Compound; Space group; Method; Remark; Result
rhombohedral zinc metasilicate; R32; rigid-ion Morse (force field); without LO-TO splitting; maximum zone-center phonon frequency (no LO-TO splitting) 920 cm⁻¹
trigonal nickel(III) phosphate; P3121; MACE-MPA-0 (machine-learned potential); -; "elastic stiffness constant C44 22.86 GPa; polycrystalline Poisson's ratio ν (Hill average) 0.227; isotropic aggregate V_P 4.061 km/s; transverse wave speed c_T in a polycrystalline solid 2.413 km/s; Debye temperature from elastic constants 327.8 K"